Computed values

zinc telluride, Si incorporated on the Zn sublattice (SiZn) / r²SCAN+rVV10 / magnitude of the Si displacement from its lattice site for defect charge -2 1.11 Å